Calculated properties

Calculations on the β-(Al0.375Ga0.625)2O3–β-(Al0.25Ga0.75)2O3 heterointerface, strained to β-Ga2O3 (001) with a dielectric-dependent hybrid + SOC yield a CBO (β-(Al0.25Ga0.75)2O3 relative to β-(Al0.375Ga0.625)2O3) of -0.230 eV, a calculated energy gap of β-(Al0.375Ga0.625)2O3 of 5.714 eV and a calculated energy gap of β-(Al0.25Ga0.75)2O3 of 5.391 eV.